Computed values

Q: What does r2SCAN-D4//ωB97X-D3(BJ) give for the product complex of the gas-phase abstraction Ir(MeCp)(chd) + O → Ir(cyclo[CH2CHCHCHCHCH])(MeCp) + OH (triplet; chd: 1,3-cyclohexadiene) (remark: not checked against measurements)?
A: The enthalpy at 298 K relative to the separated reactants is -275.9 kJ/mol.

Q: What does HSEsol give for a Ca–Sn defect pair (Ca_{Ga}–Sn_{Ga}) in beta-Ga2O3 (ground-state configuration in each charge state) (remark: not checked against measurements)?
A: The lowest principal value of the elastic dipole (positive if it expands the crystal) (charge 0) is 19.0 eV, the middle principal value of the elastic dipole (positive if it expands the crystal) (charge 0) is 19.7 eV and the highest principal value of the elastic dipole (positive if it expands the crystal) (charge 0) is 24.4 eV.

Q: What does r2SCAN+rVV10 give for the reaction HI(g) → I(surface) + 1/2 H2(g) on I/Si(100), coverage 13.5 I nm⁻², adsorbed on the clean p(2×2) buckled-dimer reconstruction (surface area of 1.18 nm² per cell) (remark: this method missed its lab check on metals; a rebuilt layer, which a real surface needn't reach)?
A: The mean reaction energy (from zero up to this coverage) is -1.01 eV.

Task: estimate the r²SCAN result for P on Si's site near the interface of SiO2 on Si(001) (model 3) (1.5 Å into the amorphous SiO2 from interface 2, at a site bonded to 4 O, Fermi level at the VBM of Si, against black P and Si) (remark: one site in one model; includes a wider rearrangement of the stack; not checked against measurements).
Answer: formation energy (charge 0) 4.38 eV

Q: What does ωB97X-D3(BJ) give for gaseous GeCl2(CH3)2?
A: The dipole moment is 3.23 D.

Q: What does HISS give for interstitial O near the interface of amorphous Al2O3 on bixbyite In2O3(001) (0.4 Å into the amorphous Al2O3 from interface 2, bonded to 2 Al + 1 In at charge +2, bonded to 4 Al at charge -2) (remark: one site in one model; the defect moves or rebonds away from this site; its depth differs with its charge; the same calculation in HSE06 missed its lab check)?
A: The effective correlation energy U (charge 0) is 1.45 eV and the effective correlation energy U (charge -1) is -0.06 eV.

Q: What does HSE06 on r2SCAN geometries give for an O atom (bonded to 2 Ga and 1 Zn at 1.84 to 1.89 Å) in a-GaZnO (Ga:Zn = 1:2) (melt-quench model no. 4, without defects) (remark: such values missed their lab check; a learned potential made the glass)?
A: The quadrupole coupling C_Q of ¹⁷O is 5.17 MHz.

Q: What does PBEsol on r2SCAN+rVV10 geometries give for a substrate-free ZrO2 film with a thickness of 5 cation layers, cut parallel to the (111) plane of the polar Pca21 crystal (c-axis polarization, 1 HCl added to each side of the slab, in-plane cell area 46 Å²) (remark: not checked against measurements; includes the effect of the field from its faces' net charge; it may have no barrier to the lower form; only metastable)?
A: The excess energy per surface area (mean of both faces, relative to the crystal and free HCl at 0 K) is 0.679 J/m² and the energy change from the bare film (per HCl taken up, negative if favorable) is -1.749 eV.

Q: What does optB86b-vdW on r2SCAN geometries give for vacancy-assisted Ni migration in Ta2AlC in No. 194 (occupying the Al lattice site, associated with a missing Al atom) (remark: not checked against measurements)?
A: The solute-vacancy binding energy (positive if they attract) is -0.14 eV.

Q: What does HSE06 give for Mg on Hf's site next to Ti on Hf's site in HfZrO4 in Pc (an ordered alloy, in its lowest form at each charge) (remark: not checked against measurements)?
A: The change in formation energy at a hydrostatic volume change of -1.5% (charge 0) is -55 meV, the change in formation energy at a hydrostatic volume change of +1.5% (charge 0) is 17 meV, the change in formation energy at -2% biaxial strain in the (001) plane (charge 0) is -179 meV, the change in formation energy at +2% biaxial strain in the (001) plane (charge 0) is -78 meV, the change in formation energy at -1% strain under uniaxial stress along [100] (charge 0) is -22 meV and the change in formation energy at +1% strain under uniaxial stress along [100] (charge 0) is -7 meV.

Task: estimate the HSE06 on r2SCAN geometries result for an O atom (bonded to 3 In and 1 Ga at 1.92 to 2.24 Å) in a-InGaO (In:Ga = 2:1) (melt-quench model no. 3, without defects) (remark: such values missed their lab check; a learned potential made the glass).
Answer: quadrupole coupling C_Q of ¹⁷O 2.03 MHz

Q: What does harmonic transition-state theory on optB88-vdW//rev-vdW-DF2 give for CH2C* + O* -> CHC* + OH* on Ir (100) (remark: the same calculation in rev-vdW-DF2 missed its lab check on barriers; a stray imaginary mode, so a lower structure may lie near)?
A: The log10 of the forward rate constant in s⁻¹ (200 °C, per site at unit coverages) is 3.6, the log10 of the forward rate constant in s⁻¹ (300 °C, per site at unit coverages) is 5.4, the log10 of the forward rate constant in s⁻¹ (400 °C, per site at unit coverages) is 6.6 and the log10 of the backward rate constant in s⁻¹ (300 °C, per site at unit coverages) is 2.5.